Q: What does ωB97M-V//ωB97X-D3(BJ) give for gaseous NF2Br (name: bromodifluoroamine)?
A: The Br 4p character of the added electron's orbital in the dissociated anion is 97 % and the RMS radius of the excess-electron orbital in the fragmented anion is 1.4 Å.